Computed values

TaGaO4 (No. 60) | r²SCAN | a-axis hole effective mass 1.6 mₑ | effective mass of holes in the c direction 1.8 mₑ | b-axis hole mass m_h,b 4.2 mₑ
AlRu4Ti5 (No. 123) | r²SCAN | compression modulus 198 GPa
Cu3Te2S2 (C2/m) | r²SCAN | ratio of absorption cross-section to particle volume for a small sphere suspended in water at wavelengths of 400 to 700 nm 20 μm²/μm³ | ratio of absorption cross-section to particle volume for a small sphere suspended in water at wavelengths of 700 to 1350 nm 7.4 μm²/μm³
LiRb2SbBr6 (No. 225) | r²SCAN+rVV10 | electron density-of-states effective mass 1.4 mₑ | effective DOS N_c (T = 300 K) 4.3e+19 cm⁻³ | energy difference between the first and second conduction bands 0.94 eV | hole effective mass m_p* 1.1 mₑ | valence band DOS mass 3.7 mₑ | VB effective density of states at 300 K 1.8e+20 cm⁻³
Sn3CaCl8 (No. 166) | r²SCAN+rVV10 | formation energy per atom -1.54 eV per atom
Rh5Ta2Hf (No. 55) | r²SCAN | DOS at E_F with SOC 0.73 per eV per atom | atomisation energy per atom including spin-orbit effects 6.57 eV per atom
Sc2Ni2Ge (Immm) | r²SCAN | elastic stiffness C11 231 GPa | elastic stiffness C12 97.5 GPa | elastic stiffness C13 92.2 GPa | elastic stiffness C22 238 GPa | elastic stiffness C23 74.3 GPa | elastic stiffness C33 159 GPa
alpha-Sm2S3 | r²SCAN | B/G 2.06 | longitudinal sound velocity 4.88 km s⁻¹ | shear wave velocity 2.65 km s⁻¹ | mean sound velocity v_m 2.96 km s⁻¹ | Debye characteristic temperature 310 K | κ_ph,min 0.70 W/mK
NiV2O10P2 (No. 14) | r²SCAN+U | modulus of rigidity (G) 63.1 GPa | modulus of elasticity in tension 156 GPa | ν 0.24 | crystal density 3.77 g/cm³ | B 93.2 GPa | A^U 0.72
HgTlI (No. 129) | r²SCAN+rVV10 | ΔE_hull 37 meV/atom | cohesive energy (E_coh) 1.96 eV per atom | crystal density 8.50 g/cm³ | formation enthalpy with spin-orbit coupling -0.372 eV per atom
Ba6SbSe2I3 (No. 12) | HSE | calculated band gap 0.00 eV
C7H5ClN2O3 (No. 14) | r²SCAN+rVV10 | calculated minimum vertical gap between the valence and conduction bands 2.67 eV
TlBr4 (No. 12) | r²SCAN+rVV10 | effective mass of electrons in the [101] direction 1.2 mₑ | electron effective mass along the b axis 2.1 mₑ | electron m* at 16° relative to [10−1] 8.4 mₑ
NbOTe4Cl4 (No. 2) | r²SCAN+rVV10 | mean Bader basin volume V_Bader of Nb 10.3 Å^3 | mean Bader basin volume V_Bader of O 14.7 Å^3 | mean Bader basin volume V_Bader of Te 35.2 Å^3 | mean Bader basin volume V_Bader of Cl 30.0 Å^3
Ca3Si2N2 (No. 11) | r²SCAN | compression modulus 68 GPa
BiSn2Pt9 (No. 123) | r²SCAN | DOS at the Fermi level 0.30 per eV per atom